Co4PtNi15 (P4/mmm, no. 123), Ga substituting for Co (Ga_Co) (site 1 of 2), 25% Ga-doped | PBEsol | electronic density of states near the Fermi level (within about 0.4 eV) 1.325 states/eV per atom | spin polarization P close to the Fermi level -58.73 % | net magnetic moment of the simulation cell (spin only) 13.7 μ_B | largest local magnetic moment (spin contribution) 1.776 μ_B
zinc-blende GaN (F-43m), V substituting for Ga, 1 in 16 | PBEsol | energy of substitution 0.70 eV
ScHfZr2N (P2/m, no. 10), Ti substituting for Zr (Ti_Zr), 1-in-12 replacement | mBEEF (remark: doubtful: it includes the strain energy of another functional's geometry) | energy of substitution 0.28 eV
Fe3Co4NiB4 (Cm, no. 8), Ru substituting for Fe (Ru_Fe) (next to 4 B, 5 Co, 3 Fe and 3 Ni), 1-in-9 replacement | r2SCAN+rVV10 | electronic density of states near the Fermi level (within about 0.4 eV) 0.555 states/eV per atom | spin polarization P close to the Fermi level -52.34 % | net magnetic moment of the simulation cell (spin only) 38.04 μ_B | largest local magnetic moment (spin contribution) 2.691 μ_B